DFT results

compound & case & functional & remark & result \\
\hline
bare Ta(110) & surface Ta atom (bonded to 2 H and 10 Ta, and to Si of the adsorbate; 0.1 Å above the adsorbate-free surface's top heavy atom) beside the adsorbed product of the step SiH3* → SiH2* + H* (earlier: SiH4 dissociates at its bond to H), coverage 0.81 per nm² & PBEsol ΔSCF on r²SCAN+rVV10 geometries & its lab check passed, but had no case like this; the product may have lower forms & core-level Ta 4f7/2 binding energy (from the Fermi level, calibrated to one measured line) 22.30 eV; core-level Ta 4f7/2 binding-energy shift (relative to the substrate's own line) 0.73 eV \\
bare, distorted (100) surface of cubic TaN & surface Ta atom (bonded to 5 N, and to S of the adsorbate; 0.5 Å below the adsorbate-free surface's top heavy atom) beside reacted SOCl2 (split into OS (on Ta) and 2 × Cl (on Ta)), surface coverage 0.65 nm⁻² & r²SCAN ΔSCF on r²SCAN+rVV10 geometries & its lab check passed, but had no case like this; the thin slab distorts; the surface is metastable, as it has a lower form; the slab is probably too thin, so it may be 0.4 eV off; its calibration, in a metal, may not carry over; other products may be lower & core-level Ta 4f7/2 binding energy (from the Fermi level, calibrated to one measured line) 23.71 eV \\